Computed values

Within r2SCAN+rVV10 on rescaled r2SCAN geometries, helium diffusing interstitially in RhSi (Pnma) (He kicks out Si and takes its lattice site en route) (remark: not checked against measurements) is found to have an activation energy for migration along [010] neglecting zero-point energy of 0.97 eV and an Em along [010] (incl. r2SCAN ZPE) of 0.92 eV.